DFT results

According to RPBE on r2SCAN+rVV10 geometries, a short-circuited TiN(111)/ZrO2(001)/TiN(111) capacitor with a polar Pca2_1 film and Ti-terminated electrodes (8 cation planes thick, rock-salt TiN strained to fit the film, abrupt single-domain model, polarization counted from cubic fluorite, with 1/2 O removed for each outermost cation at its top interface, polarized toward the top interface) (remark: the same calculation in HSE06 missed its lab check; a band edge is near the Fermi level in r2SCAN+rVV10, so carriers may spill into the film; electrons in the film probably pin an interface's barrier) has an n-type Schottky barrier with polarisation pointing away from the interface of 0.75 eV, a Schottky barrier for electrons Φ_Bn (P toward the contact) of 0.20 eV, a depth of the valence-band maximum below the electrode Fermi level (P away from the interface) of 3.21 eV and a hole Schottky barrier height with polarization pointing toward the interface of 3.76 eV.

According to RPBE ΔSCF on r2SCAN+rVV10 geometries, a C atom (bonded to 3 H and N; one of 8 alike) of intact adsorbed Ta(NMe2)5 on bare, unpassivated (001) surface of the C54 polymorph of TiSi2 (coverage 0.64 per nm²) (remark: not checked against measurements; the thin slab distorts; the surface is metastable, as it has a lower form; at best metastable, as a reacted form is lower; the hole is probably overscreened in this small cell) has a C 1s BE shift (adsorbate-free surface WF added, ref. C bonded to 3 H and N in PDMAT gas) of -1.16 eV.

According to harmonic transition-state theory on optB88-vdW//rev-vdW-DF2, cleavage of SiH4* into SiH3* + H* on a NiSi2(111) slab terminated by Si and pre-covered by 7.8 CO per nm² (1.15 nm² cell) (remark: the same calculation in rev-vdW-DF2 missed its lab check on clean surfaces' barriers; the layer has a lower arrangement that the search missed; counts from the reactant's rearranged layer; the top may be too high, as its layer is in a higher form than the reactant's; the layer is metastable; only an estimate, as no saddle converged) has a log10 of the reactive sticking probability at 300 °C, assuming no blocking by the layer of -5.1.

According to HSE06, interstitial O near the interface of SiO2 on Si0.75Ge0.25(001) strained to Si (1.7 Å into the Si0.75Ge0.25 from interface 1, bonded to 3 Si at charge +2, bonded to 2 Si at charge 0) (remark: one site in one model) has a net spin moment of the cell at charge 0 of 0.00 μ_B, a closest-neighbor bond length of the O atom, to Si, charge state 0 of 1.640 Å and a q_IAO(O), charge state 0 of -0.91 e.

According to r2SCAN molecular dynamics, the recoil ejection of In from the surface of adsorbate-free In0.5Ga0.5As(110) (kick 50° from the outward normal at a random open azimuth to the In atom, which has 3 In-As bonds to the surface and lies 0.71 Å below the highest atom, 1.46 nm² cell at 0 K, one trajectory after a recoil of 9.646 eV) (remark: may be off, as the trajectory didn't conserve energy well) has a ΔE_pot(t = 21.21 fs) of 1.03 eV, a ΔE_pot(t = 40.77 fs) of 1.93 eV, a ΔE_pot(t = 63.86 fs) of 2.39 eV, a ΔE_pot(t = 87.7 fs) of 2.62 eV, a ΔE_pot(t = 114.83 fs) of 2.79 eV and a ΔE_pot(t = 139.7 fs) of 2.89 eV.

At the LAK on r2SCAN geometries level, an O atom (neighbours Ga at 1.90 Å (which has 3 O), Ga at 1.90 Å (4 O), In at 2.18 Å (5 O), In at 2.53 Å (6 O); 3.23 Å from the defect) at an O vacancy with one H 3.4 Å away (charge 0; as H on metal; the missing O was bonded to 1 Ga and 3 Zn; the metals nearest to the vacant site are Zn at 1.7 Å, Ga at 1.8 Å, Zn at 2.0 Å, In at 3.2 Å and Ga at 3.5 Å) in amorphous In-Ga-Zn oxide (In:Ga:Zn = 3:2:1) (remark: a learned potential made the glass; this form is never the stable one in HSE06) shows an integrated s spin density within the atom's PAW sphere of 0.004 electrons and a p-orbital spin population in the atom's PAW sphere of 0.063 electrons.

At the ωB97M-V/SMD//B3LYP-D4 level, cleavage of the Si–C bond in Si(OH)F2-CH3, a molecular model of low-k organosilicate glass, by aqueous HF + H3O⁺ (3 further explicit waters, etchant at 1 mol/L, its parts already together, associative path) (remark: this method missed its lab check) shows a relative Gibbs energy of the pre-reactive complex (25 °C, separated reactants as zero) of 25.9 kJ/mol, a relative Gibbs energy of TS1 (Si-F bond forming and H transfer, 25 °C, separated reactants taken as zero) of 49.1 kJ/mol, a Gibbs free energy of the intermediate (adduct) relative to the separated reactants at 25 °C of 42.6 kJ/mol, a Gibbs energy of the second transition state relative to the separated reactants, Si–O forms, Si–C breaks and H transfer, 25 °C of 149.6 kJ/mol and a free energy of the product complex with respect to the isolated reactants at 25 °C of -62.3 kJ/mol.

According to RPBE//r2SCAN+rVV10, the reaction Sc(C2H5)2* + F* + Zn(C2H5)2(g) → Sc(C2H5)3* + ZnF(C2H5)(g) at a top Sc atom (originally bonded to 5 F) on ScF3(100) at its fivefold site (1.62 nm² cell) (remark: not checked against measurements; includes a rearrangement of the surface) has a reaction energy of the ligand's uptake of 2.48 eV.

At the ωB97X-D3(BJ) level, the reactant complex of the gas-phase ligand exchange CoCl2 + SiH3N(CH3)2 → Co(N(CH3)2)Cl + SiH3Cl (quartet) shows a relative entropy at 298 K and 1 bar (vs. separated reactants) of -160.9 J/(mol K), a net Hirshfeld charge on the first reactant moiety of -0.24 e and an integrated spin density on the atoms of reactant 1 of 2.91.

According to r2SCAN+rVV10, a C atom (bonded to 3 H and Si; one of 3 alike) of intact adsorbed trimethyl(pyrrolidino)silane on clean (110) surface of tungsten (coverage 0.88 per nm²) has a d_min(C–H) of 1.09 Å, a maximum bond distance r_max(C–H) of 1.10 Å, a bond length d(C-Si) of 1.86 Å and a perpendicular height above the outermost heavy atom of the adsorbate-free substrate of 3.3 Å.

According to DD-PBE0 on HSE06 geometries, Si on Hf's site next to Si on Hf's site in HfSiO4 (I41/amd) (charge +3, spin 3/2, about C1 symmetry, nucleus: Hf with 8 O at 2.04 to 2.33 Å, 4.05 Å from the atom with the most spin) has a net spin within the atom's Voronoi cell of -0.019 electrons.

According to PBEsol on HSE06 geometries, P on Si's site next to a vacancy of Si in 3C-SiC (F-43m) (3C polytype, charge -1, spin 1, about Cs symmetry, nucleus: Si with 4 C at 1.82 to 1.92 Å, 1.82 Å from the atom with the most spin, mean of 2 alike) has a net spin within the atom's Voronoi cell of 0.014 electrons.

At the LAK on r2SCAN geometries level, an O atom (bonded to 2 Ga and 1 Zn; 3.39 Å from the defect) at an O vacancy (charge 0; the missing O was bonded to 1 In, 2 Ga and 1 Zn; nearest metals Ga at 1.5 Å, Zn at 1.7 Å, Ga at 2.3 Å, In at 2.3 Å and Ga at 3.5 Å) in In-Ga-Zn oxide (amorphous, 1:4:1 metal atomic ratio) (remark: such values missed their lab check; a learned potential made the glass) shows a ¹⁷O quadrupolar coupling constant C_Q of 3.73 MHz.

According to r2SCAN+rVV10, F/Rh(100) with 13.9 F atoms nm⁻² adsorbed on the originally clean surface (1.15 nm² cell) (remark: its electronic state is in doubt) has a no. of broken back bonds (whole cell) of 0.

At the LAK on r2SCAN geometries level, a Ga atom (with a share of the trapped electrons; neighbours O at 1.87, 1.89 and 1.96 Å; nearest metal Zn at 2.37 Å; 2.72 Å from the defect) at an O vacancy holding one H (charge -1; as H on metal; the missing O was bonded to 1 Ga and 2 Zn; nearest metals Zn at 1.5 Å, Zn at 2.1 Å, Ga at 2.7 Å, Ga at 2.9 Å and Ga at 3.4 Å) in amorphous Ga-Zn mixed oxide with a molar Ga-to-Zn ratio of 1:1 (remark: such values missed their lab check; a learned potential made the glass; metals trap two of the electrons; the sign means little, as η is near 1) shows a gallium-71 quadrupolar coupling C_Q of -24.9 MHz and a quadrupolar asymmetry of 0.98.

At the optB86b-vdW on r2SCAN geometries level, Sc migration by the vacancy mechanism in RhAl (Pm-3m) (on Rh's site, paired with a vacancy of Rh, rich limits set by the pure elements or spontaneous vacancies, ignoring other compounds) (remark: the same calculation in r2SCAN missed its lab check; may not be converged with the cell's size; an upper bound; diffusion in real samples may be far faster) shows an activation energy for diffusion including vacancy formation in the rhodium-rich limit of 5.03 eV and an activation energy for diffusion including vacancy formation in the aluminum-rich limit of 3.30 eV.

According to HSE06 on r2SCAN+rVV10 geometries, a ZrS2-supported ZrSSe layer (Se-Zr-S bottom to top) in AbC AbC registry (sites lettered from the bottom, anions in capitals, strained to a common lattice) (remark: not checked against measurements) has a calculated bandgap of 1.33 eV.

At the ωB97M-V/C-PCM//B3LYP-D4 level, the aqueous cleavage of the Si-Br bond of Si(SiH3)3-Br (a cluster model of silicon after a halogen's etch) by F⁻ (6 further explicit waters, etchant at 1 mol/L, associative path) (remark: this method missed its lab check) shows a relative Gibbs energy of the pre-reactive complex (25 °C, separated reactants as zero) of 25.2 kJ/mol, a Gibbs free energy of the intermediate (adduct) relative to the separated reactants at 25 °C of -42.5 kJ/mol and a free energy of the product complex with respect to the isolated reactants at 25 °C of -57.6 kJ/mol.

At the GGA-PBEsol level, gallium oxide (Ga2O3) (R-3c) (corundum-type structure, in shear on (0001) along [2-1-10], other stresses relaxed) (remark: not checked against measurements) shows an engineering shear strain γ_m corresponding to the stress maximum of 15.8 %.

According to r²SCAN, Zr at the fcc Cu Σ7 (321)[-111] symmetric tilt GB (substituting on the most compressed Cu site, one solute atom per 0.96 nm²) (remark: this method missed its lab check) has a segregation energy relative to a substitutional site in bulk Cu (negative = favorable segregation) of 0.27 eV.

According to transition-state theory on rev-vdW-DF2//r2SCAN+rVV10, the reaction CH3* → CH2* + H* (decomposition of an adsorbed fragment; the group's H moves to a surface Ga atom that is two bonds from its site, and its C atom bonds to a surface Sb atom that is bonded to its site) at two bonded surface atoms (Ga-CH3 and Sb-H) on otherwise uncovered (110) surface of GaSb (1.58 nm² cell) (remark: r2SCAN+rVV10 missed its lab check on barriers; a structure isn't fully relaxed) has a log₁₀ of the first-order rate constant for barrier crossing at 400 °C, in s⁻¹ of -8.5, a log₁₀ of the first-order rate constant for barrier crossing at 550 °C, in s⁻¹ of -4.6 and a log₁₀ of the first-order rate constant for barrier crossing at 700 °C, in s⁻¹ of -1.9.

According to r2SCAN+rVV10, tin-doped tetragonal-phase ZrO2 (P42/nmc), doping level 6.25% of cation sites (clamped to the polar phase's (111) plane at 0% biaxial strain, in its own lowest orientation, one quasi-random Zr30Sn2O64 cell) (remark: not checked against measurements) has a calculated bandgap (counting any defect levels) of 4.64 eV.

At the r2SCAN on HSE06 geometries level, a Sn substitutional on Mg in magnesium oxide (MgO) (charge +1, spin 1/2, about Oh symmetry) (remark: this charge is never the stable one) shows a total spin population on the Mg atoms of 0.07 electrons, a total spin population on the O atoms of 0.60 electrons and a total spin population on the Sn atoms of 0.33 electrons.

At the r2SCAN+rVV10 on rev-vdW-DF2 geometries level, an ordered monolayer of the thiol C4H10S (R-SH → RS* + H*, R = butyl, H* on a surface anion) on uncoated rutile-phase GeO2(110) (2.8 molecules per nm², 1 per cell) (remark: this kind of calculation missed its lab check; sensitive to the slab's thickness; such changes were mostly too negative) shows a vacuum level shift ΔE_vac on coating, excluding band bending of -1.76 eV.